Calculated properties

compound & symmetry & case & experimental value & theory & remark & result \\
\hline
Fe$_3$GaSi$_2$ & P4/mmm, tetragonal & - & - & DFT (LDA) & - & electronic density of states near the Fermi level (within about 0.4 eV) 0.646 states/eV per atom \\
IrAl$_5$ & I4/mcm, tetragonal & - & - & DFT (PBEsol) & - & electronic density of states near the Fermi level (within about 0.4 eV) 0.321 states/eV per atom \\
YGa2 & P63/mmc & on the lattice of CaGa2 & - & BLYP & - & electronic density of states near the Fermi level (within about 0.4 eV) 0.582 states/eV per atom \\
SbTe$_2$Se$_3$ & Pm, monoclinic & - & - & hybrid DFT (HSE06) & doubtful: it relaxed to a cell whose proportions differ from the given one's by over 8% & electronic density of states near the Fermi level (within about 0.4 eV) 0.344 states/eV per atom; highest phonon frequency at q = 0 for the cell used in the calculation 203.8 cm-1; energy of mixing ΔE$_{mix}$ (reference states: SbTe$_5$ and SbSe$_5$, both in space group P2/m) -42.83 meV atom⁻¹ \\
V$_2$Pd$_5$Pt & I4/mmm, tetragonal & - & - & rev-vdW-DF2 & - & electronic density of states near the Fermi level (within about 0.4 eV) 1.058 states/eV per atom; spin polarization P close to the Fermi level 71.81 %; largest local spin magnetic moment μ$_{spin}$ 1.300 μB \\
Zr$_3$ScSb$_2$ & P-4m2, tetragonal & - & - & hybrid DFT (HSE06) & - & electronic density of states near the Fermi level (within about 0.4 eV) 0.617 states/eV per atom; energy of mixing ΔE$_{mix}$ (reference states: Sc$_2$Sb and Zr$_2$Sb, both in space group P4/nmm) 58.98 meV atom⁻¹ \\
Ta$_2$NbV$_3$Mn$_6$ & Cmmm, orthorhombic & - & - & DFT (LDA) & - & electronic density of states near the Fermi level (within about 0.4 eV) 0.550 states/eV per atom \\
Zr2VWCo2Si4 & C222 & - & - & r2SCAN+rVV10 & - & electronic density of states near the Fermi level (within about 0.4 eV) 0.607 states/eV per atom; spin polarization P close to the Fermi level 4.42 %; largest local spin magnetic moment μ$_{spin}$ 1.410 μB; energy of mixing ΔE$_{mix}$ (reference states: ZrWCoSi$_2$ and ZrVCoSi$_2$, both in space group I-4m2) 5.047 meV atom⁻¹ \\
Ta$_2$Nb$_2$Mn & Fmmm, orthorhombic & - & - & DFT (PBEsol) & doubtful: it relaxed to a cell whose proportions differ from the given one's by over 8% & electronic density of states near the Fermi level (within about 0.4 eV) 0.877 states/eV per atom \\
Nb2VAu9 & P-3m1 & - & - & DFT (r2SCAN) & - & electronic density of states near the Fermi level (within about 0.4 eV) 0.800 states/eV per atom; spin polarization P close to the Fermi level 20.91 %; highest phonon frequency at q = 0 for the cell used in the calculation 174.2 cm-1; largest local spin magnetic moment μ$_{spin}$ 2.885 μB \\
MnPd & P4/mmm, tetragonal & - & MnPd (CuAuI type, P4/mmm): ordered moment 4.4 μB (for Mn, 298 K, neutron diffraction) & hybrid DFT (HSE06) & - & electronic density of states near the Fermi level (within about 0.4 eV) 0.312 states/eV per atom; largest local spin magnetic moment μ$_{spin}$ 4.527 μB \\
Ta$_2$NbAl$_9$ & Fmmm, orthorhombic & - & - & DFT (PBEsol) & - & electronic density of states near the Fermi level (within about 0.4 eV) 0.182 states/eV per atom; G$_{Hill}$ 110.4 GPa; VRH Young's modulus 261.2 GPa; ν$_H$ 0.183; v$_L$ (polycrystal) 6.782 km/s; isotropic aggregate V$_S$ 4.224 km/s \\
Ga$_5$Sb$_3$N$_6$As$_2$ & P3m1, trigonal & - & - & DFT (r2SCAN) & doubtful: this method may have relaxed the cell to another structure than the given one & electronic density of states near the Fermi level (within about 0.4 eV) 0.206 states/eV per atom \\
LaCo$_2$Si$_2$ & Fmmm, orthorhombic & - & - & MS-PBEl & - & electronic density of states near the Fermi level (within about 0.4 eV) 0.617 states/eV per atom \\
Au3Sn6BiSb2 & C2/m & +1.5% uniaxial strain along [001], other dimensions held & - & DFT (PBEsol) & - & electronic density of states near the Fermi level (within about 0.4 eV) 0.481 states/eV per atom \\
ScTiZr$_6$Cu$_4$ & I4mm, tetragonal & - & - & vdW-DF-cx & - & electronic density of states near the Fermi level (within about 0.4 eV) 0.763 states/eV per atom \\